DFT results

According to CCSD(T)//ωB97X-D3(BJ), the gas-phase ion-pair formation e⁻ + SiCpMe → SiCp⁺ + CH3⁻ + e⁻ (remark: not checked against measurements) has a thermochemical threshold energy at 0 K of 7.85 eV.

According to r²SCAN-D4//ωB97X-D3(BJ), the gas-phase dissociative ionization e⁻ + SiH2Me2 → SiH2Me⁺ + CH3 + 2 e⁻ (remark: not checked against measurements) has a thermochemical threshold energy at 0 K of 11.03 eV.

According to CCSD(T)//ωB97X-D3(BJ), the gas-phase dissociative electron attachment e⁻ + LaHEt2 → LaHEt + C2H5⁻ (remark: not checked against measurements) has a thermochemical threshold energy at 0 K of 2.90 eV.

At the PBE0-D3(BJ)//ωB97X-D3(BJ) level, the gas-phase dissociative ionization e⁻ + B(CH2Ph)Cl2 → BCl2⁺ + CH2Ph + 2 e⁻ (remark: not checked against measurements) shows a thermochemical threshold energy at 0 K of 11.25 eV.

According to ωB97M-V//ωB97X-D3(BJ), the gas-phase ion-pair formation e⁻ + Co(OH) → Co⁺ + OH⁻ + e⁻ (remark: not checked against measurements; spin-contaminated) has a thermochemical threshold energy at 0 K of 9.30 eV.

According to CCSD(T)//ωB97X-D3(BJ), the gas-phase ion-pair formation e⁻ + RhF(NH2) → RhF⁺ + NH2⁻ + e⁻ (remark: not checked against measurements; a ground state's spin is unsure) has a thermochemical threshold energy at 0 K of 11.25 eV.

At the ωB97M-V//ωB97X-D3(BJ) level, the gas-phase dissociative ionization e⁻ + GaMe(OH)2 → GaMe(OH) + OH⁺ + 2 e⁻ (remark: not checked against measurements) shows a thermochemical threshold energy at 0 K of 17.42 eV.

According to B2GP-PLYP-D3(BJ)//ωB97X-D3(BJ), the H⁻ + SnH(PH$_3$)⁺ ion-pair channel of gas-phase SnH$_2$(PH$_3$) under electron impact (remark: not checked against measurements) has a thermochemical threshold energy at 0 K of 8.43 eV.

At the CCSD(T)//ωB97X-D3(BJ) level, gas-phase ion-pair production with cation rearrangement (e⁻ + NSi$_2$H$_6$ → SiH$_3$N⁺ + SiH$_3$⁻ + e⁻) (parent molecule: disilylaminyl radical) (remark: not checked against measurements) shows a thermochemical threshold energy at 0 K of 9.68 eV.

At the r²SCAN-D4//ωB97X-D3(BJ) level, the gas-phase dissociative ionization e⁻ + Ti(OiPr)4 → Ti(OiPr)3 + OiPr⁺ (rearranged) + 2 e⁻ (remark: not checked against measurements) shows a thermochemical threshold energy at 0 K of 9.88 eV.

At the B2GP-PLYP-D3(BJ)//ωB97X-D3(BJ) level, the gas-phase dissociative ionization e⁻ + GaH3(SMe2) → GaH2(SMe2)⁺ + H + 2 e⁻ (remark: not checked against measurements) shows a thermochemical threshold energy at 0 K of 8.89 eV.

According to ωB97M-V//ωB97X-D3(BJ), the gas-phase dissociative ionization e⁻ + AlH2(AsH3) → AlH2 + AsH3⁺ + 2 e⁻ (remark: not checked against measurements) has a thermochemical threshold energy at 0 K of 10.09 eV.

According to r²SCAN-D4//ωB97X-D3(BJ), the gas-phase dissociative ionization e⁻ + GaMe(OtBu) → Ga(OtBu)⁺ + CH3 + 2 e⁻ (remark: not checked against measurements) has a thermochemical threshold energy at 0 K of 9.44 eV.

According to ωB97M-V//ωB97X-D3(BJ), the gas-phase dissociative ionization e⁻ + Si(iPr)Cl3 → Si(iPr)Cl2⁺ + Cl + 2 e⁻ (remark: not checked against measurements) has a thermochemical threshold energy at 0 K of 11.86 eV.

According to B2GP-PLYP-D3(BJ)//ωB97X-D3(BJ), the CF$_3$C(O)CF$_2$ + F⁺ + 2e⁻ channel in the electron ionization of gas-phase (CF$_3$)$_2$CO (parent molecule: hexafluoroacetone) (remark: this method's mean absolute error is over its lab check's limit) has a thermochemical threshold energy at 0 K of 22.09 eV.

At the PBE0-D3(BJ)//ωB97X-D3(BJ) level, the electron-attachment-induced cleavage of vapor-phase CFCl$_3$ into neutral CFCl$_2$ and the atomic chlorine anion (remark: not checked against measurements) shows a thermochemical threshold energy at 0 K of -0.43 eV.